DFT results

| crystal | symmetry | case | functional | result |
|---|---|---|---|---|
| Ta3C | R-3m | dilute limit of Al doping | r²SCAN | enthalpy of solution of Al substituting for C 4.40 eV; solution energy of Al on the C site at saturation 5.39 eV; volume change per Al atom substituting for C 12.4 Å³ |
| (10-11)-oriented HfCu2P2 surface | P-3m1 | - | RPBE | RPBE adsorption energy of H 0.55 eV; RPBE adsorption energy of Cl -1.07 eV; difference in energy of adsorption (H minus Cl) at the GGA-RPBE level 1.62 eV |
| Y2Ni3Zn | R-3m | - | r²SCAN | cell volume per atom 15.9 A^3/atom |
| BaSrAg | Pbca | - | r²SCAN | volumetric mass density 4.30 g/cc; atomisation energy per atom 2.40 eV per atom |